Crystal  Space group  Method  Remark  E_mix (ref. GaAlO3 and InAlO3, both R32) [meV/atom]
indium gallium aluminum oxide InGaAl2O6  R3  PBEsol  doubtful: it includes the strain energy of another functional's geometry  3.420